| compound | symmetry | theory | result |
|---|---|---|---|
| GaZn3Sc2 | Fmmm | r²SCAN | ΔHf -0.50 eV per atom |
| CuCaF6 | R-3m | r²SCAN | spontaneous magnetization 0.13 T; degree of spin polarisation at the Fermi energy 100 % |